Within HSE06 ΔSCF on r2SCAN+rVV10 geometries, a C atom (in C12H33HfN4; bonded to 2 H, N and C; one of 4 alike) of reacted Hf(NEtMe)4 (turned into C12H33HfN4 (with H from the slab, on Hf and O)) on hydroxylated m-HfO2(-111) surface with terminal OH, bridging OH and H2O coverages of 2.3, 2.3 and 2.3 nm⁻² (coverage 0.76 per nm²) (remark: not checked against measurements; other products may be lower) is found to have a C 1s XPS peak shift in binding energy, referenced to C with bonds to 2 H, N and C in Hf(NEtMe)4 vapour of -0.34 eV. A C atom (bonded to O and Cr; one of 3 alike) of intact adsorbed Cr(CO)6 on bare Mo(110) (coverage 0.89 per nm²) was studied in RPBE ΔSCF on r2SCAN+rVV10 geometries (remark: not checked against measurements), where its C 1s BE shift (adsorbate-free surface WF added, ref. C bound to O and Cr in Cr(CO)6 gas) equals -2.84 eV. A C atom (in C5H7O2, which has no bond to the surface; bonded to H and 2 C) of reacted acetylacetone (enol) (split into C5H7O2 (with no bond to the surface) and H (on N)) on GaN(10-10) with one NH2 adsorbed at each top-layer Ga site and one H at each top-layer N site (coverage 1.01 per nm²) was studied in r2SCAN ΔSCF on r2SCAN+rVV10 geometries (remark: not checked against measurements; other products may be lower), where its shift in carbon 1s binding energy from that of carbon bonded to hydrogen and 2 carbon atoms in acetylacetone vapour equals -2.09 eV, its initial-state part of the C 1s shift (relative to C bonded to H and 2 C in gaseous Hacac) equals -0.77 eV and its final-state (screening) part of the C 1s shift (relative to C bonded to H and 2 C in gaseous Hacac) equals -1.32 eV. Within RPBE ΔSCF on r2SCAN+rVV10 geometries, a C atom (in C10H9Co2O4; bonded to O and Co, and to Ir of the surface; one of 2 alike) of reacted dicobalt hexacarbonyl tert-butylacetylene (split into C10H9Co2O4 (on Ir), 2 × CO (on Ir) and H (on Ir)) on bare Ir(111) slab (coverage 0.63 per nm²) (remark: not checked against measurements; other products may be lower) is found to have a core-level C 1s binding-energy shift (relative to C bonded to O and Co in gaseous CCTBA, a mean over 6 such atoms, after adding the adsorbate-free surface's work function) of -2.04 eV. A C atom (bonded to 2 H and 2 C; one of 2 alike) of intact adsorbed BuSH on pristine NiAl (110) facet (coverage 1.08 per nm²) was studied in r2SCAN ΔSCF on r2SCAN+rVV10 geometries (remark: not checked against measurements; the hole is probably overscreened in this small cell), where its core-level C 1s binding-energy shift (relative to C bonded to 2 H and 2 C in gaseous BuSH, the lower in binding energy of 2 such, after adding the adsorbate-free surface's work function) equals -0.71 eV, its initial-state part of the C 1s shift (relative to C bonded to 2 H and 2 C in gaseous BuSH, the lower in binding energy of 2 such, after adding the adsorbate-free surface's work function) equals 0.82 eV and its final-state (screening) part of the C 1s shift (relative to C bonded to 2 H and 2 C in gaseous BuSH, the lower in binding energy of 2 such, after adding the adsorbate-free surface's work function) equals -1.53 eV. A C atom (in a molecule with no bond to the surface; bonded to 2 H and 2 C; one of 2 alike) of intact adsorbed BuOH on TMS-functionalized α-cristobalite SiO2(101) with 2.4 O-TMS and 2.4 OH per nm² (coverage 0.61 per nm²) was studied in r2SCAN ΔSCF on r2SCAN+rVV10 geometries (remark: not checked against measurements; one of several forms of this termination), where its core-level C 1s binding-energy shift (relative to C bonded to 2 H and 2 C in gaseous BuOH, a mean over 2 such atoms) equals -1.03 eV, its initial-state part of the C 1s shift (relative to C bonded to 2 H and 2 C in gaseous BuOH, a mean over 2 such atoms) equals -0.12 eV and its final-state (screening) part of the C 1s shift (relative to C bonded to 2 H and 2 C in gaseous BuOH, a mean over 2 such atoms) equals -0.91 eV. Within r2SCAN ΔSCF on r2SCAN+rVV10 geometries, a C atom (bonded to 3 H and C; one of 4 alike) of intact adsorbed SiH2(NEt2)2 on bare Ru(0001) slab (coverage 0.63 per nm²) (remark: not checked against measurements; at best metastable, as a reacted form is lower) is found to have a core-level C 1s binding-energy shift (relative to C bonded to 3 H and C in gaseous SiH2(NEt2)2, after adding the adsorbate-free surface's work function) of -0.97 eV, an initial-state part of the C 1s shift (relative to C bonded to 3 H and C in gaseous SiH2(NEt2)2, after adding the adsorbate-free surface's work function) of 1.26 eV and a final-state (screening) part of the C 1s shift (relative to C bonded to 3 H and C in gaseous SiH2(NEt2)2, after adding the adsorbate-free surface's work function) of -2.23 eV. Within PBEsol ΔSCF on r2SCAN+rVV10 geometries, a C atom (in C6H5CoO; bonded to H, 2 C and Co; one of 3 alike) of the adsorbed product of the step CoCp(CO)2 → Co(C5H5)(CO)* + CO* on bare Cu(110) slab (coverage 0.93 per nm²) (remark: not checked against measurements; the product may have lower forms) is found to have a core-level C 1s binding-energy shift (relative to C bonded to H, 2 C and Co in gaseous CoCp(CO)2, after adding the adsorbate-free surface's work function) of -1.83 eV. Within HSE06 ΔSCF on r2SCAN+rVV10 geometries, a C atom (bonded to H and 2 C) of intact adsorbed pyrrole on bare anatase TiO2(101) (coverage 0.86 per nm²) (remark: not checked against measurements) is found to have a core-level C 1s binding-energy shift (relative to C bonded to H and 2 C in gaseous pyrrole) of -0.38 eV. A C atom (in C9H21O3Ti; bonded to 3 H and C; one of 6 alike) of the adsorbed product of the step N-H* + Ti(OiPr)4 → N-Ti(OiPr)3* + iPrOH on TiN(111), with a full layer of NH in the places of the next N (coverage 1.08 per nm²) was studied in PBEsol ΔSCF on r2SCAN+rVV10 geometries (remark: not checked against measurements; an idealized termination; the product may have lower forms; the hole is probably overscreened in this small cell), where its core-level C 1s binding-energy shift (relative to C bonded to 3 H and C in gaseous Ti(OiPr)4, after adding the adsorbate-free surface's work function) equals -1.47 eV. A C atom (bonded to H and 2 C; one of 3 alike) of intact adsorbed HfCp(NMe2)3 on hydroxyl-covered monoclinic ZrO2(-111) with a bridging OH density of 4.5 × 10¹⁴ cm⁻² (coverage 0.75 per nm²) was studied in r2SCAN ΔSCF on r2SCAN+rVV10 geometries (remark: not checked against measurements; partly dissociated, with a bond stretched by over 18%; at best metastable, as a reacted form is lower; a bond of the surface opens), where its C 1s BE shift from gas-phase CpHf(NMe2)3 (reference atom: C bonded to H, 2 C and Hf) equals -1.68 eV, its initial-state part of the C 1s shift (relative to C bonded to H, 2 C and Hf in gaseous HfCp(NMe2)3) equals -0.62 eV and its screening (final-state) part of the C 1s binding-energy shift vs. C bonded to H, 2 C and Hf in gas-phase cyclopentadienyltris(dimethylamido)hafnium equals -1.06 eV. A C atom (bonded to 3 H and Al, and to W of the surface) of intact adsorbed AlMe2(OiPr) on bare W(110) slab (coverage 0.88 per nm²) was studied in r2SCAN ΔSCF on r2SCAN+rVV10 geometries (remark: not checked against measurements; at best metastable, as a reacted form is lower), where its core-level C 1s binding-energy shift (relative to C bonded to 3 H and Al in gaseous AlMe2(OiPr), 1.95 Å from its heavy neighbour, after adding the adsorbate-free surface's work function) equals -1.31 eV, its initial-state part of the C 1s shift (relative to C bonded to 3 H and Al in gaseous AlMe2(OiPr), 1.95 Å from its heavy neighbour, after adding the adsorbate-free surface's work function) equals 1.63 eV and its final-state (screening) part of the C 1s shift (relative to C bonded to 3 H and Al in gaseous AlMe2(OiPr), 1.95 Å from its heavy neighbour, after adding the adsorbate-free surface's work function) equals -2.94 eV. A C atom (bonded to H and 2 C; one of 5 alike) of intact adsorbed aniline on fluorinated ZnO(10-10) (wurtzite) with F at 11.9 per nm² (coverage 0.75 per nm²) was studied in r2SCAN ΔSCF on r2SCAN+rVV10 geometries (remark: not checked against measurements; the surface is metastable, as it has a lower form; a bond of the surface opens), where its carbon 1s core-level binding-energy shift relative to C bonded to H and 2 C in gaseous aniline, a mean over 5 such atoms equals 0.88 eV, its initial-state part of the C 1s shift (relative to C bonded to H and 2 C in gaseous aniline, a mean over 5 such atoms) equals 1.75 eV and its final-state (screening) part of the C 1s shift (relative to C bonded to H and 2 C in gaseous aniline, a mean over 5 such atoms) equals -0.87 eV. A C atom (bonded to 3 H and C; one of 2 alike) of intact adsorbed iPrOH on clean CoSi2(111) with the surface stacking sequence Si/Co/Si (coverage 0.91 per nm²) was studied in r2SCAN ΔSCF on r2SCAN+rVV10 geometries (remark: not checked against measurements; the hole is probably overscreened in this small cell), where its core-level C 1s binding-energy shift (relative to C bonded to 3 H and C in gaseous iPrOH, a mean over 2 such atoms, after adding the adsorbate-free surface's work function) equals 0.12 eV and its final-state (screening) part of the C 1s shift (relative to C bonded to 3 H and C in gaseous iPrOH, a mean over 2 such atoms, after adding the adsorbate-free surface's work function) equals -1.61 eV. A C atom (in C2H6InO3; bonded to 2 H, O and In) of the adsorbed product of the step O-InMe2* + O3 → O-InMe(CH2-OOOH)* (earlier: InMe3 binds at O-H and loses Me as CH4) on hydroxyl-terminated bixbyite In2O3(111) with 3.4 bridging OH groups per square nanometer (coverage 0.56 per nm²) was studied in r2SCAN ΔSCF on r2SCAN+rVV10 geometries (remark: not checked against measurements; the product may have lower forms), where its ΔEB(C 1s) relative to gas-phase TMIn (C bound to 3 H and In) equals 0.49 eV, its initial-state contribution to the C 1s core-level binding-energy shift relative to C bonded to 3 H and In in gaseous InMe3 equals 1.70 eV and its final-state effect in the C 1s core-level binding energy shift with respect to C coordinated to 3 H and In in gas-phase TMIn equals -1.21 eV. A C atom (in C6H18N3Ti; bonded to 3 H and N; C-N 1.47 Å; one of 5 alike) of the adsorbed product of the step Ti(NMe2)4 → Ti(NMe2)3* + NMe2* on pristine AlN (10-10) facet (coverage 1.08 per nm²) was studied in HSE06 ΔSCF on r2SCAN+rVV10 geometries (remark: not checked against measurements; the product may have lower forms), where its C 1s core-level shift vs. C bonded to 3 H and N in gas-phase Ti(NMe2)4, averaged over 8 such atoms equals -0.01 eV.